DFT results

Task: estimate the PBEsol ΔSCF on r²SCAN+rVV10 geometries result for a surface Si atom (bonded to 3 Si, and to N of the adsorbate; level with the adsorbate-free surface's top heavy atom) beside the adsorbed product of the step Si-H* + Hf(NEtMe)4 → Si-NEtMe* + HfH(NEtMe)3 on H-terminated Si(100)-(2×1) (one H per dimer atom) (areal coverage of 0.85 per square nanometer) (remark: the product may have lower forms).
Answer: Si 2p3/2 BE (vs. E_vac of the adsorbate-free surface, one-point calibration to experiment) 104.45 eV and ΔBE(Si 2p3/2) vs. the substrate peak 0.46 eV